DFT results

| Compound | Case | Functional | Remark | Result |
|---|---|---|---|---|
| (CH3)2NNH2* dissociation to CH3N(CH2)NH2* + H* on CH3/Ru(0001) with 5.9 CH3 species/nm² | cell cross-section 1.02 nm^2 | r2SCAN+rVV10//rev-vdW-DF2 | the same calculation in rev-vdW-DF2 missed its lab check on clean surfaces' barriers | Ea from the adsorbed reactant 0.39 eV; transition-state destabilisation relative to the clean surface, both energies referenced to the gas (positive = less stable) 0.88 eV |
| the reaction SiBrCH3* → CH3* + SiBr* on Si-terminated ZrSi2(021) (axes c < a < b) | - | r2SCAN+rVV10//rev-vdW-DF2 | the same calculation in rev-vdW-DF2 missed its lab check | Ea from the adsorbed reactant 1.46 eV |
| reaction Mo(CH2CHCH2)Cp(CO)2* → Mo(cyclo[CCHCHCHCH])(CH2CHCH2)(CO)2* + H* on Mo(321) precovered with 1.8 (Cp) per nm² | cell cross-section 1.67 nm^2 | RPBE//rev-vdW-DF2 | an adsorbate's ring lies on the surface, and has nearly left its metal; it may split as it lands | Ea from the adsorbed reactant 1.06 eV |
| BH2N(C(CH3)(NCH3))(CH3)* → Me-amd* + BH2* on the Ni(111) surface | Me-amd: N,N'-dimethylacetamidinate | optB88-vdW//rev-vdW-DF2 | the same calculation in rev-vdW-DF2 missed its lab check; a lower, chelated state may have been missed | Ea from the adsorbed reactant 0.84 eV |
| reaction Rh(MeCp)(chd)* → Rh(cyclo[CH2CHCHCHCHCH])(MeCp)* + H* on Rh(100) | chd: 1,3-cyclohexadiene | rev-vdW-DF2 | this method missed its lab check; an adsorbed state has a lower form, perhaps behind a barrier; a lower path, on which other bonds change too, may exist | Ea from the adsorbed reactant 0.85 eV |
| dissociation step Al(CH3CH(CH2)CH3)F_ads → Al(CH3CH(CH2)CH3)_ads + F_ads at the Al/Ru-terminated (110) face of RuAl | - | RPBE//rev-vdW-DF2 | the top lies below the separated reactants or products | Ea from the adsorbed reactant 0.32 eV |
| reaction cyclo[C(CH3)(NCH3)N(CH3)SiH2]* → SiH2N(C(CH3)(NCH3))(CH3)* on Ni/Si-terminated NiSi(010) (axes b < a < c) | - | optB88-vdW//rev-vdW-DF2 | the same calculation in rev-vdW-DF2 missed its lab check; a bond is so stretched that an adsorbate may be little more than its pieces; the barrier may be far too high, as the path may not begin at the reactant's lowest pose; the path may not begin at the reactant's pose | Ea from the adsorbed reactant 0.44 eV |
| reaction Ir(hfac)(CO)2* → Ir(hfac)(CO)* + CO* on Ir(211) precovered with 5.5 CH3 per nm² | 1.82 nm² cell, hfac: hexafluoroacetylacetonate | r2SCAN+rVV10//rev-vdW-DF2 | the same calculation in rev-vdW-DF2 missed its lab check on clean surfaces' barriers; the saddle has no imaginary mode on a rigid slab | Ea from the adsorbed reactant 0.00 eV; transition-state energy relative to the gas-phase reactant -3.39 eV; transition-state destabilisation relative to the clean surface, both energies referenced to the gas (positive = less stable) 1.60 eV |
| scission of Ti(C6H6)2* into Ti(C6H6)* and C6H6* on Si-terminated TiSi2 (111) in the C54 structure, precovered with 8.8 Cl atoms per nm² | cell cross-section 1.82 nm^2 | optB88-vdW//rev-vdW-DF2 | the same calculation in rev-vdW-DF2 missed its lab check on clean surfaces' barriers; the surface itself rearranges; an adsorbed state may be short-lived; the layer has a lower arrangement that the search missed; the barrier may be far too high, as the path may not begin at the reactant's lowest pose; the layer rearranges into a higher form than its reference, and a lower one may exist; may include a further rebuilding of the surface; DFT didn't follow the whole path | Ea from the adsorbed reactant 0.20 eV |
| reaction AlH2(hfac)* → AlH(hfac)* + H* on Al/Cu-terminated η2-CuAl(001) (axes b < c < a) | hfac: hexafluoroacetylacetonate | RPBE//rev-vdW-DF2 | - | Ea from the adsorbed reactant 0.58 eV; transition-state energy relative to the gas-phase reactant -1.05 eV |
| step CH2C(C)CH* → CH2CC* + CH* on the θ phase of CuAl2, (101) facet, Al/Cu-terminated | - | rev-vdW-DF2 | this method missed its lab check | Ea from the adsorbed reactant 1.49 eV |
| Ni(CO)4* → Ni(CO)3* + CO* on CH3-precovered (5.3 nm⁻²) Al/Ni-terminated NiAl(110) | cell cross-section 0.94 nm^2 | optB88-vdW//rev-vdW-DF2 | the same calculation in rev-vdW-DF2 missed its lab check on clean surfaces' barriers | Ea from the adsorbed reactant 0.13 eV |
| SiH3CH3* → SiH2CH3* + H* on the Si-terminated tetragonal MoSi2(112) surface with 1.8 C6H6/nm² preadsorbed | cell cross-section 1.65 nm^2 | optB88-vdW//rev-vdW-DF2 | the same calculation in rev-vdW-DF2 missed its lab check on clean surfaces' barriers | Ea from the adsorbed reactant 0.64 eV |
| reaction SiCl* → Cl* + Si* on Ni-terminated δ-Ni2Si(100) (axes b < a < c) precovered with 15.3 Si per nm² | cell cross-section 1.05 nm^2 | optB88-vdW//rev-vdW-DF2 | the same calculation in rev-vdW-DF2 missed its lab check on clean surfaces' barriers; the surface itself rearranges; the barrier may be too high, as the path starts above the reactants' lowest state | Ea from the adsorbed reactant 0.93 eV |
| reaction Zr(CH3O)(MeCp)2* → Zr(MeCp)2* + CH3O* on Al-terminated D023-ZrAl3(110) | - | rev-vdW-DF2 | this method missed its lab check; the barrier may be far too high, as the path may not begin at the reactant's lowest pose | Ea from the adsorbed reactant 1.25 eV |